DFT results

When nitrogen-site silicon (next to 3 In and 3 Sc) in ordered Sc0.5In0.5N [No. 15] (1 out of 16) is calculated with r2SCAN+D3(BJ) (remark: doubtful), the net spin moment of the cell is 0.313 μB and the largest spin moment on one atom is 0.082 μB.
We ran DFT (LDA) on NbGeAs (100) [No. 129] (10.7 Å thick film) and found that its density of states within about 0.2 eV of the Fermi level is 0.570 states/eV per atom.
We ran PET-OMAD-S (machine-learned potential) on scandium niobium silicide (ScNbSi) [No. 129] and found that its elastic constant C11 is 111.3 GPa, its elastic constant C12 is 138.6 GPa, its elastic constant C13 is 71.36 GPa, its elastic constant C33 is 220.7 GPa and its elastic constant C44 is 62.67 GPa.
We ran DFT-PBEsol on Cl substituting for Te in LaCuOTe [P4/nmm] (1 in 8) and found that its substitution energy is -0.23 eV.
We ran rVV10+SOC on a 2D form of NpOI [No. 129] (1 layer thick) (remark: doubtful) and found that its work function is 3.81 eV.
We ran DD-RSH-CAM on tin-site iron in ilmenite-type CdSnO3 (1 out of 8) and found that its calculated gap between filled and empty levels is 0.000 eV, its net spin moment of the cell is 4 μB and its largest spin moment on one atom is 4.218 μB.
When germanium-site indium in A15 Mo3Ge (1 out of 8) is calculated with rev-vdW-DF2 (remark: doubtful: it includes the strain energy of another functional's geometry), the substitution energy is 1.29 eV.
When a neutral nitrogen vacancy defect (site 1 of 2) in Sc10Ge4N3 [No. 139] (34-atom cell, μi = μi(pure element)) is calculated with DFT-HSE06 (remark: doubtful: it includes the strain energy of another functional's geometry), the formation energy is 4.61 eV.